First-principles data

Compound  Symmetry  Theory  Computed bandgap energy [eV]
YSc<sub>2</sub>SiC  No. 123  HSE06  0.0